DFT results

- one Zr atom on free-standing monolayer 1H-WS2 with O in place of one S of the upper face, where it lands from above: r²SCAN+rVV10 QB(Zr) 1.51 e, site-projected moment of Zr (Hirshfeld scheme) 1.00 μ_B, total magnetization 2 μ_B, shortest Zr–O interatomic distance 1.93 angstrom, shortest Zr–S interatomic distance 2.54 angstrom, shortest Zr–W interatomic distance 2.74 angstrom
- hydroxylated (-111) face of monoclinic-phase ZrO2 bearing 4.5 bridging OH groups per square nanometer, surface Zr atom (bonded to 6 O, and to F of the adsorbate; 1.6 Å below the adsorbate-free surface's top heavy atom) beside intact adsorbed octafluorocyclobutane, coverage 0.75 × 10¹⁴ cm⁻²: r²SCAN on r²SCAN+rVV10 geometries Q_Bader of Zr (ground state) 2.62 e, Bader charge on Zr in the core-hole state, including the charge of the hole 2.68 e
- AlIr (space group No. 221), vacancy-mediated migration of Zr, Al-site substitutional–vacancy pair, vacancy also on the Al site: r2SCAN meta-GGA net atomic charge of Zr from Bader analysis, lowest-energy state 1.79 e, m_Zr, lowest-energy state 0 μ_B, relaxation volume in the lowest-energy state 2.5 Å3, d_min(Zr-Ir) in the lowest-energy configuration 2.65 angstrom, d_min(Zr-Al) in the lowest-energy configuration 3.01 angstrom
- bare β-Si3N4(0001), Zr atom (bonded to 4 N, and to 3 N of the surface) of intact adsorbed Zr(NMe2)4, coverage 0.67 per nm²: r²SCAN on r²SCAN+rVV10 geometries (remark: the surface is metastable, as it has a lower form; partly dissociated, with a bond stretched by over 18%) Q_Bader of Zr (ground state) 2.44 e, Bader charge on Zr in the core-hole state, including the charge of the hole 2.29 e, core-hole-induced increase in the adsorbate's Bader electron count (overestimates CT) 0.55